Within r²SCAN+rVV10, scandium copper silicide (Sc3CuSi2) (Pnma) is found to have a modulus of rigidity (G) of 63 GPa and an E of 155 GPa.

dysprosium platinum germanide (Dy3Pt7Ge4) (C2/m) was studied in r2SCAN meta-GGA, where its modulus of rigidity (G) equals 57 GPa and its E equals 153 GPa.

Within r2SCAN meta-GGA, calcium boride (CaB4) (Pnma) is found to have a modulus of rigidity (G) of 139 GPa and an E of 321 GPa.

SbS (P-3m1) was studied in r²SCAN+D4, where its modulus of rigidity (G) equals 17 GPa and its E equals 44 GPa.

Within r2SCAN meta-GGA, gallium zirconium nitride (GaZr7N8) (Fm-3m) is found to have a modulus of rigidity (G) of 129 GPa and an E of 331 GPa.

scandium manganese boride (ScMn2B2) (I4/mmm) was studied in r2SCAN meta-GGA, where its modulus of rigidity (G) equals 121 GPa and its E equals 283 GPa.

Within r2SCAN meta-GGA, potassium copper sulfide (KCu2S3) (P21/c) is found to have a modulus of rigidity (G) of 8 GPa and an E of 21 GPa.

antiperovskite MgCo3C was studied in r2SCAN meta-GGA, where its modulus of rigidity (G) equals 107 GPa and its E equals 268 GPa.